Calculations on the Sr-Sn compound Sr2Sn (Pnma) with r2SCAN+rVV10 yield a shear modulus of 16 GPa and a Young's modulus of 41 GPa.

With hybrid DFT (HSE06), we obtain for potassium ruthenate (K2RuO4) (Pnma) a theoretical band gap of 2.66 eV.

Calculations on Bi1 C1 Zr3 (Cmcm) with DFT (r2SCAN) yield a density of 8.42 g/cm³, an energy above competing phases of -42 meV/atom, a cohesive energy of 6.11 eV/atom and a states at Fermi level of 0.45 per eV per atom.

Calculations on TbMnO4 (I41/amd) with r2SCAN+U (remark: 4f levels left out) yield a theoretical band gap of 1.74 eV.